Calculated properties

Calculations on ZrBeB [P63/mmc, #194] with r2SCAN yield a magnetization M of 0.00 Bohr magnetons per atom.

With r2SCAN, we obtain for CaCSbF [P21/c] a magnetization M of 0.00 Bohr magnetons per atom.

With r²SCAN+rVV10, we obtain for IrSF [Pmmn, #59] a magnetization M of 0.00 Bohr magnetons per atom.

With r²SCAN+rVV10, we obtain for AlSbSiO6 [Pna21, #33] a magnetization M of 0.00 Bohr magnetons per atom.

With r2SCAN, we obtain for TaO2F (tantalum dioxide fluoride) [P3121, #152] a magnetization M of 0.00 Bohr magnetons per atom.

Calculations on BaLaYMnO6 [Cmcm, #63] with r²SCAN+U yield a magnetization M of 0.00 Bohr magnetons per atom.

Calculations on Co2Al2Si3 [C2/m, #12] with r2SCAN yield a magnetization M of 0.00 Bohr magnetons per atom.

With r²SCAN+rVV10, we obtain for SiBOF5 [P21/m, #11] a magnetization M of 0.00 Bohr magnetons per atom.

With r²SCAN+rVV10, we obtain for SnMo2Se5 [P63mc, #186] a magnetization M of 0.00 Bohr magnetons per atom.

Calculations on Rb2TeI6 [Fm-3m] with r²SCAN+rVV10 yield a magnetization M of 0.00 Bohr magnetons per atom.

Calculations on antiperovskite Co3ZnC with PBEsol yield a magnetization M of 0.20 Bohr magnetons per atom.

With r²SCAN+rVV10, we obtain for HfTe2Se3 [Cmcm, #63] a magnetization M of 0.00 Bohr magnetons per atom.

With r2SCAN, we obtain for Li4As2O7 (lithium diarsenate) [P-1, #2] a magnetization M of 0.00 Bohr magnetons per atom.

Calculations on Y4B [P-31m, #162] with r2SCAN (remark: the magnetic order is undecided) yield a magnetization M of 0.13 Bohr magnetons per atom.

Calculations on SiOI2 [Pna21, #33] with r2SCAN yield a magnetization M of 0.00 Bohr magnetons per atom.

With r2SCAN, we obtain for cubic SrVO3 [Pm-3m] a magnetization M of 0.20 Bohr magnetons per atom.

Calculations on MnO (manganous oxide) [Pca21, #29] with r²SCAN+U yield a magnetization M of 0.00 Bohr magnetons per atom.

Calculations on AgAt (silver astatide) [Fm-3m, #225] with r²SCAN+rVV10 yield a magnetization M of 0.00 Bohr magnetons per atom.

Calculations on SiB2O5 [Pbam] with r2SCAN yield a magnetization M of 0.00 Bohr magnetons per atom.

With r2SCAN, we obtain for MgBeSiO4 [Pc] a magnetization M of 0.00 Bohr magnetons per atom.

With r2SCAN, we obtain for Ga6B [P-1, #2] a magnetization M of 0.00 Bohr magnetons per atom.

With r2SCAN, we obtain for Ti2MoMn2AlC4 [P-6m2, #187] a magnetization M of 0.00 Bohr magnetons per atom.

Calculations on Sc8Ni5Ga3 [Pm-3m, #221] with PBEsol yield a magnetization M of 0.00 Bohr magnetons per atom.

With r²SCAN+U, we obtain for perovskite GdTiO3 a magnetization M of 1.20 Bohr magnetons per atom. In the lab, it shows a saturation moment per atom of 1.16 μB (at high field, magnetization).